Simulation summary

hydroxylated α-cristobalite SiO2(101) (single silanols, 4.9 OH/nm²), reaction O-H* + InEt3 → O-InEt2* + C2H6 (first ligand exchange), 1.63 nm² supercell by HSE06-D3(BJ)//r²SCAN+rVV10 (remark: not checked against measurements) -> adsorption energy before reaction (negative if bound) -1.05 eV, reaction energy (from the separated reactants to the separated products) -2.02 eV, reaction energy (from the separated reactants to the adsorbed products, before desorption) -2.31 eV, desorption energy of the gaseous product 0.29 eV
baddeleyite-type HfO2, Fe_i center, N↑ − N↓ equivalent to 4 μB at q = +2 and 3 μB at q = +1 by HISS + one-dimensional multiphonon theory with HSE06 coupling (remark: other routes probably dominate; depends on where the coupling is taken; such values missed their lab check badly, and real capture can be far faster) -> direct multiphonon capture cross-section at 300 K (electron capture at charge +2) 6e-23 cm²